Calculated properties

compound & symmetry & case & functional & remark & result \\
\hline
Ge2Sb4SeTe7 & Pm & neutral Te vacancy (site 6 of 7), 28-atom cell, from the pure elements & r2SCAN+rVV10 & - & E_f 1.63 eV \\
Co4Zn (100) & #87 & slab thickness = 8.3 Å & HSE & doubtful: the cells may be in different spin or electronic states, so their differences needn't come from the stated change & vacuum work function 3.75 eV \\
Cr5BSi3 & P63/mcm & Ge substituting for Si, 1 in 12 & GGA-PBEsol & - & DOS near E_F (about ±0.4 eV) 0.980 states/eV per atom; spin polarisation near the Fermi level -1.97 %; net magnetic moment of the simulation cell (spin only) 8.191 Bohr magnetons; maximum spin magnetic moment on a single atom 0.516 Bohr magnetons \\
Ba2Zn2O2SeTe & P3m1 & (11-20) surface, 4.2 Å film & HISS+SOC & - & computed min. direct gap 3.671 eV \\
Ge3Si & I-42d & (110) surface, 4.0 Å film, hydrogen-capped & r2SCAN+D3(BJ) & - & CBM depth below vacuum 2.65 eV \\
CaLaAgSe3 & #63 & - & DD-RSH-CAM & - & computed largest gap near E_F 2.564 eV; computed energy gap between occupied and unoccupied states 2.564 eV \\
Cs2PuO2Cl4 (001) & #12 & slab thickness = 5.9 Å & GGA-PBEsol & doubtful: the run may have ended in a false, metastable or unconverged electronic or spin state & CBM depth below vacuum 5.42 eV \\
Sr3RhN3 (0001) & #176 & slab thickness = 7.9 Å & r²SCAN & - & DOS near E_F (about ±0.2 eV) 0.802 states/eV per atom \\